DFT results

Compound  Space group  Case  Method  Result
orthorhombic DyPd2Ga  No. 62  (100) surface plane, Dy termination above Ga  r2SCAN  Δz of surface Dy (positive away from the slab center) -0.32 Å
cubic LaMgNi4  No. 216  (100) surface plane, a half-occupied layer of Mg termination above 2 Ni  r2SCAN  Δz of surface Mg (positive away from the slab center) -0.23 Å
monoclinic C12H16CuN4O4  No. 14  (011) surface plane, H termination above 4 H (out of CH4), C (out of CH4) and C2H  r²SCAN+rVV10  Δz of surface H (positive away from the slab center) -0.16 Å
tetragonal Ca2Au2Pb  No. 127  (110) surface plane, a half-occupied layer of Pb termination above Ca  r2SCAN  Δz of surface Pb (positive away from the slab center) -0.17 Å
Ca2NiAl3  P63/mmc  (10-10) surface, ending in Ca2Al over 2 Al  r2SCAN  Δz of surface Al (positive away from the slab center) 0.01 Å; Δz of surface Ca (positive away from the slab center) 0.11 Å
tetragonal RhAuIn4  No. 123  (101) surface plane, In termination above In and RhAu  r2SCAN  Δz of surface In (positive away from the slab center) -0.05 Å
hexagonal La3TiSb5  No. 193  (0001) surface plane, a half-occupied layer of TiSb2 termination above La3Sb3  r²SCAN+rVV10  Δz of surface Ti (positive away from the slab center) -0.47 Å; Δz of surface Sb (positive away from the slab center) -0.20 Å
wurtzite HgSe  P63mc  (11-20) surface, ending in HgSe over HgSe  r²SCAN+rVV10  Δz of surface Hg (positive away from the slab center) -0.54 Å; Δz of surface Se (positive away from the slab center) 0.19 Å